First-principles data

When La₂Ir₄GeAs₃ [P4̄m2] is calculated with r2SCAN meta-GGA, the elastic constant C11 is 227 GPa, the elastic constant C12 is 125 GPa, the elastic constant C13 is 130 GPa, the elastic constant C33 is 253 GPa, the elastic constant C44 is 75.5 GPa and the elastic constant C66 is 60.3 GPa.
We ran r2SCAN meta-GGA on La₄MnOS₆ [P6₃mc] and found that its shear modulus is 29.7 GPa, its Young's modulus E is 78.6 GPa, its Poisson's ratio is 0.32, its density is 5.06 g/cm^3, its bulk modulus is 73.2 GPa and its AU is 0.23.